Simulation summary

With r²SCAN shifted to the HSE06 gap, we obtain for O11P2Te3 (P21/c) a refractive index at 589 nm (along b) of 1.90, a refractive index at 589 nm (at 6° from a) of 1.99 and a refractive index at 589 nm (nearly perpendicular to the ab plane) of 2.01.